Ge_Si-Va_N in β-silicon nitride (on N bonded to 3 Si at 1.73 Å on average, magnetization 1 μB per cell at charge 0 and 0 μB per cell at charge -1, not the lowest-energy form at charge -1) was studied in DD-r²SCAN, where its E(0/1−) - E_VBM equals 3.64 eV and its E_CBM - E(0/1−) equals 3.31 eV.

Within DFT (r2SCAN), the Va_Si defect in 4H-silicon carbide (at the k site of Si, total magnetic moment 2 μ_B for q = -2 and 1 μ_B for q = -3) (remark: this method missed its lab check) is found to have an E(2−/3−) - E_VBM of 2.34 eV and an E_CBM - E(2−/3−) of 0.27 eV.

Within hybrid DFT (HSE06), the Ba_Hf defect in monoclinic hafnium oxide (space group P21/c, No. 14) (spin magnetic moments of 0 and 1 μB in charge states 0 and -1, respectively) (remark: one charge is never the lowest (negative U)) is found to have an E(0/1−) - E_VBM of 1.65 eV and an E_CBM - E(0/1−) of 4.07 eV.